crystal	symmetry	method	remark	result
Cd4BeSe5	I-4, no. 82	HSE06	-	calculated lowest direct bandgap 1.97 eV
(4 0 -1)-oriented BaAg9 surface	C2/m, no. 12	PBEsol	perhaps lowered by a distortion	surface energy per unit area 0.7 J/m²
CePd3Se4	Pm-3n, no. 223	r2SCAN	-	formation enthalpy -1.0 eV per atom
HfV2O7	R-3	r2SCAN+U+rVV10	-	bulk modulus B 18 GPa